{"compound": "(110)-oriented Ba5Y8Mn4O21 surface", "space_group": "I4/m", "method": "r2SCAN+U", "H adsorption energy at an anion site [eV]": 0.45}
{"compound": "(010)-oriented Ni5Ge3 surface", "space_group": "C2/c", "system": "no spin", "method": "r2SCAN", "E_vac − E_F [eV]": 4.78}